Computed values

When solid Co(C12H13)2 (C12H13 has SMILES Cc1cc2c(C)ccc(C)[c-]2c1) (molecular solid crystallizing in P-1, primitive cell containing 1 formula unit) is calculated with PBE0-D4//rev-vdW-DF2 (remark: the same calculation in rev-vdW-DF2 missed its lab check on differences between like compounds), the electronic energy change on sublimation (no vibrational terms) is 109.8 kJ mol⁻¹, the enthalpy of sublimation at 298 K, estimated as the static sublimation energy minus 2RT is 104.9 kJ mol⁻¹ and the D4 dispersion contribution to the static sublimation energy is 126.9 kJ mol⁻¹.
When H trapped at a vacancy of N in WN (Pm-3m) (H next to 4 W) is calculated with PBEsol on rescaled r2SCAN geometries (remark: not checked against measurements), the interstitial H–vacancy binding energy without zero-point correction (positive = attractive) is 0.94 eV and the H–vacancy binding energy (relative to interstitial H, positive for attraction, with r2SCAN ZPE correction) is 0.91 eV.
When HF-induced splitting of Si(OSiH3)F2-OSiH3 (SiO2 model cluster) at its Si–O bond under aqueous conditions (explicit solvation by 6 further H2O, 1 mol dm⁻³ etchant, by an associative mechanism) is calculated with LC-ωPBE-D3(BJ)/SMD//B3LYP-D4 (remark: this method missed its lab check; the change with temperature is unreliable), the log10 of the Eyring rate constant per bond (s⁻¹) at 80 °C and 1 M etchant is 4.2.
We ran transition-state theory on rev-vdW-DF2//r2SCAN+rVV10 on bis(cyclopentadienyl)dimethylhafnium adsorbed on a full inhibitor layer of aniline (bound by aniline → C6H6N* + ½ H2; 2.0 per nm²), less one molecule per cell, on bare W(110) surface (1.48 nm² periodic slab, gas held at 10 Pa) (remark: not checked against measurements; with estimated vibrations) and found that its log10 of the equilibrium fractional coverage of the molecular (non-dissociated) precursor state at 250 °C, ignoring its reactions is -0.3.